DFT results

Within DFT (r2SCAN), tetragonal NdRhSi3 (I4mm, #107) is found to have a Nd 5d orbital occupancy per atom of 2.3, a mean energy of the filled neodymium 5d states measured from the Fermi level of -3.29 eV, a Rh 4d orbital occupancy per atom of 8.4, a mean energy of the filled rhodium 4d states measured from the Fermi level of -3.70 eV, a Si 3p orbital occupancy per atom of 2.7 and a mean energy of the filled silicon 3p states measured from the Fermi level of -4.05 eV.
Within DFT (r2SCAN), rhombohedral YPtAuZn (R3m, #160) is found to have an Y 4d orbital occupancy per atom of 2.2, a mean energy of the filled yttrium 4d states measured from the Fermi level of -2.97 eV, a Pt 5d orbital occupancy per atom of 9.2, a mean energy of the filled platinum 5d states measured from the Fermi level of -3.31 eV, an Au 5d orbital occupancy per atom of 9.7 and a mean energy of the filled gold 5d states measured from the Fermi level of -5.11 eV.
Within DFT (r2SCAN), tetragonal Ba3ZrNb5O12 (P4/nmm, #129) is found to have a Ba 5p orbital occupancy per atom of 5.9, a mean energy of the filled barium 5p states measured from the Fermi level of -13.93 eV, a Zr 4d orbital occupancy per atom of 1.9, a mean energy of the filled zirconium 4d states measured from the Fermi level of -5.98 eV, a Nb 4d orbital occupancy per atom of 3.3 and a mean energy of the filled niobium 4d states measured from the Fermi level of -4.05 eV.
Within r2SCAN+rVV10, C10H10Br2Cl4N2O2U (C2/m) is found to have a Br 4p orbital occupancy per atom of 4.9, a Br 4p-band center vs. VBM (occupied states) of -1.53 eV, a Cl 3p orbital occupancy per atom of 5.5 and a Cl 3p-band center vs. VBM (occupied states) of -0.86 eV.
Within r2SCAN+rVV10, monoclinic RbCuPuTe2Se (P21/m, #11) is found to have a Rb 4p orbital occupancy per atom of 6.0, a mean energy of the filled rubidium 4p states measured from the Fermi level of -11.30 eV, a Cu 3d orbital occupancy per atom of 9.8, a mean energy of the filled copper 3d states measured from the Fermi level of -2.39 eV, a Pu 6d orbital occupancy per atom of 2.3 and a Pu 5f orbital occupancy per atom of 5.2.
Within DFT (r2SCAN), orthorhombic Hf2SeS2 (Immm, #71) is found to have a Hf 5d orbital occupancy per atom of 3.0, a Se 4p orbital occupancy per atom of 4.6, a mean energy of the filled selenium 4p states measured from the Fermi level of -4.35 eV, a S 3p orbital occupancy per atom of 4.5 and a mean energy of the filled sulfur 3p states measured from the Fermi level of -5.13 eV.
Within r2SCAN+rVV10, triclinic C28H30MnN6O8S2 (P-1, #2) is found to have a N 2p orbital occupancy per atom of 3.2, a N 2p-band center vs. VBM (occupied states) of -5.12 eV, a H 1s orbital occupancy per atom of 0.6, a H 1s-band center vs. VBM (occupied states) of -6.54 eV, a Mn 3d orbital occupancy per atom of 5.2 and a Mn 3d-band center vs. VBM (occupied states) of -1.82 eV.
Within DFT (r2SCAN), rhombohedral Zr6NS (R32, #155) is found to have a Zr 4d orbital occupancy per atom of 2.9, a mean energy of the filled zirconium 4d states measured from the Fermi level of -1.61 eV, a N 2p orbital occupancy per atom of 4.1, a mean energy of the filled nitrogen 2p states measured from the Fermi level of -4.77 eV, a S 3p orbital occupancy per atom of 4.3 and a mean energy of the filled sulfur 3p states measured from the Fermi level of -5.90 eV.
tetragonal MgBeH4 (I41/amd, #141) was studied in DFT (r2SCAN), where its H 1s orbital occupancy per atom equals 1.3 and its H 1s-band center vs. VBM (occupied states) equals -2.57 eV.
trigonal AgPtIrO6 (P-31c, #163) was studied in DFT (r2SCAN), where its Ag 4d orbital occupancy per atom equals 9.5, its mean energy of the filled silver 4d states measured from the Fermi level equals -2.78 eV, its Pt 5d orbital occupancy per atom equals 7.5, its mean energy of the filled platinum 5d states measured from the Fermi level equals -4.49 eV, its Ir 5d orbital occupancy per atom equals 6.2 and its mean energy of the filled iridium 5d states measured from the Fermi level equals -4.89 eV.
Y4InSi3 (Pmm2) was studied in DFT (r2SCAN), where its Y 4d orbital occupancy per atom equals 2.1, its mean energy of the filled yttrium 4d states measured from the Fermi level equals -1.93 eV, its In 5s orbital occupancy per atom equals 1.1, its mean energy of the filled indium 5s states measured from the Fermi level equals -5.97 eV, its In 5p orbital occupancy per atom equals 2.3 and its mean energy of the filled indium 5p states measured from the Fermi level equals -2.31 eV.
monoclinic TaOIBrCl (C2/m, #12) was studied in r2SCAN+rVV10, where its Ta 5d orbital occupancy per atom equals 2.8, its Ta 5d-band center vs. VBM (occupied states) equals -3.95 eV, its O 2p orbital occupancy per atom equals 4.8, its O 2p-band center vs. VBM (occupied states) equals -3.94 eV, its I 5p orbital occupancy per atom equals 5.1 and its I 5p-band center vs. VBM (occupied states) equals -1.59 eV.
monoclinic Fr2Au2S3 (C2/c, #15) was studied in r2SCAN+rVV10, where its Au 5d orbital occupancy per atom equals 9.6, its Au 5d-band center vs. VBM (occupied states) equals -3.07 eV, its S 3p orbital occupancy per atom equals 4.7 and its S 3p-band center vs. VBM (occupied states) equals -2.49 eV.
Within r2SCAN+rVV10, Rb2Tl2Se2S (C2/m) is found to have a Rb 4p orbital occupancy per atom of 6.0, a Rb 4p-band center vs. VBM (occupied states) of -11.28 eV, a Tl 6s orbital occupancy per atom of 1.6, a Tl 6s-band center vs. VBM (occupied states) of -5.39 eV, a Tl 6p orbital occupancy per atom of 1.3 and a Se 4p orbital occupancy per atom of 4.7.
Within DFT (r2SCAN), tetragonal Li4CoH6 (P4/mnc, #128) is found to have a Co 3d orbital occupancy per atom of 8.1, a mean energy of the filled cobalt 3d states measured from the Fermi level of -3.29 eV, a H 1s orbital occupancy per atom of 1.4 and a mean energy of the filled hydrogen 1s states measured from the Fermi level of -5.79 eV.
monoclinic Na3LiBe2F8 (P21/c, #14) was studied in DFT (r2SCAN), where its F 2p orbital occupancy per atom equals 5.7 and its F 2p-band center vs. VBM (occupied states) equals -1.35 eV.